Calculated properties

compound  symmetry  system  method  energy of formation [eV]
FeCoPtNi  I4̄m2  neutral Co vacancy (V_Co), relative to the pure elements, supercell of 32 atoms  r²SCAN  1.45